According to r2SCAN+rVV10, AsPr [P4/mmm] has a states at the Fermi level of 0.27 per eV per atom.

At the DFT-r2SCAN level, PdPtSr<sub>2</sub>Zn [Imm2] shows a states at the Fermi level of 0.45 per eV per atom.

At the DFT-r2SCAN level, AgMgY<sub>4</sub>Zn<sub>2</sub> [R-3m] shows a states at the Fermi level of 0.72 per eV per atom.

At the DFT-r2SCAN level, RhSc<sub>8</sub> [I4/mmm] shows a states at the Fermi level of 1.01 per eV per atom.

At the DFT-r2SCAN level, Ba<sub>2</sub>Pt<sub>6</sub>SiZn [R-3m] shows a states at the Fermi level of 0.20 per eV per atom.

According to DFT-r2SCAN, AlMg<sub>4</sub>Sr<sub>2</sub>Zn<sub>3</sub> [P-4m2] has a states at the Fermi level of 0.56 per eV per atom.

According to r2SCAN+rVV10, IrSe<sub>4</sub>V [Cm] has a states at the Fermi level of 0.065 per eV per atom.

According to r2SCAN+rVV10, HfTe<sub>4</sub>V [P2/m] has a states at the Fermi level of 0.34 per eV per atom.

According to r2SCAN+rVV10, YCu2Sb2O4Se2 [I4/mmm] has a states at the Fermi level of 0.18 per eV per atom.

According to DFT-r2SCAN, RhZn3 [Pm-3m] has a states at the Fermi level of 0.47 per eV per atom.

At the DFT-r2SCAN level, Ca3Ni2Si4 [C2/m] shows a states at the Fermi level of 0.33 per eV per atom.

At the DFT-r2SCAN level, EuPd<sub>2</sub>Sn<sub>2</sub> [P4/nmm] shows a states at the Fermi level of 0.63 per eV per atom.